Computed values

| formula | symmetry | case | theory | remark | result |
|---|---|---|---|---|---|
| Ti4PAsBiSb | P2/m | +1.5% biaxial strain in the (001) plane | DFT (LDA) | - | density of electronic states g(E) within roughly 0.2 eV on either side of the Fermi level 0.666 states/eV per atom |
| AlYSi$_2$ | P$\bar{3}$m1 | - | MS2 | doubtful | density of electronic states g(E) within roughly 0.2 eV on either side of the Fermi level 0.269 states/eV per atom |
| BaZn2SiSn | I4mm | on the lattice of BaZn2AlSn | DFT (LDA) | - | calculated electronic band gap 0.00 eV |
| HgZnSe$_2$ | Cm | under uniaxial strain of +2% in the [001] direction, other dimensions fixed | DFT-r2SCAN | - | lowest zone-center optical phonon frequency (negative if imaginary) 18.41 cm⁻¹ |
| Ca2BiSbO6 | R-3 | - | DFT-HSE06 | - | lowest zone-center optical phonon frequency (negative if imaginary) 123.9 cm⁻¹ |
| TiSnO4 | Cmmm | on the lattice of HfSnO4 | DFT-r2SCAN | - | mean distance to the closest neighbouring atom 2.048 Å; Ti-site bond length averaged over the 6 nearest neighbours 2.035 Å |
| CoAuIn3 | P3m1 | - | DFT-HSE06 | doubtful: it includes the strain energy of another functional's geometry | formation energy per atom 0.04 eV/atom |
| MoCrTa$_4$Ti$_4$ | P$\bar{1}$ | - | HSE12 | - | calculated electronic band gap 0.00 eV |